Calculated properties

clean GaP(110), reaction As2(g) → As2* (adsorption of a growth species), 1.25 nm² cell by r2SCAN+rVV10 (remark: not checked against measurements) → adsorption energy, negative values indicate binding -1.42 eV
adsorbed Cl atom on the Rh(110) surface, 1.6 Cl atoms/nm², most stable site by rev-vdW-DF2 (remark: this method missed its lab check on pure metals) → Cl adsorption energy relative to gas-phase HCl − ½ H2, negative when exothermic -1.43 eV
atomic B on the Si-terminated hexagonal MoSi2(10-11) surface, 1.4 B atoms/nm², most stable site by BEEF-vdW on rescaled rev-vdW-DF2 geometries (remark: the same calculation in rev-vdW-DF2 missed its lab check on pure metals) → B chemisorption energy (gas ref. BH3 − 3/2 H2, exothermic negative) -0.76 eV
one N2 molecule on free-standing monolayer hexagonal BN with a 13-atom nanopore (the three rings meeting at one B) whose 9 rim atoms each bear a single H by rev-vdW-DF2 on r2SCAN+rVV10 geometries (remark: r2SCAN+rVV10 missed its lab check on the few such cases measured) → physical adsorption energy (negative = energetically favorable) -0.120 eV